Task: estimate the HSE06 ΔSCF on r²SCAN geometries result for a tellurium–cadmium divacancy (V_Te–V_Cd) in cadmium(II) telluride (CdTe) (charge +2, atom: Te with 1 Te at 2.81 Å and 2 Cd at 2.86 to 2.91 Å, 2.2 Å from the defect) (remark: such values missed their lab check, which had only other elements).
Answer: Te 3d XPS chemical shift relative to the defect-free host 0.95 eV